When tantalum trisulphide in C2/m, no. 12 (r²SCAN geometry, b < c < a setting) is calculated with HSE06 + Boltzmann transport with a constant mean free path (remark: not checked against measurements; without dispersion, so weakly bound layers or chains may lie too far apart), the transverse orbital magnetoresistance Δρ/ρ at Bλ = 100 T nm (averaged over three axes) is 2.2 %, the transverse orbital magnetoresistance Δρ/ρ at Bλ = 1000 T nm (averaged over three axes) is 110 %, the ordinary (orbital) longitudinal magnetoresistance averaged over three axes at a field–mean-free-path product of 100 T nm is 2.1 % and the ordinary (orbital) longitudinal magnetoresistance averaged over three axes at a field–mean-free-path product of 1000 T nm is 62 %.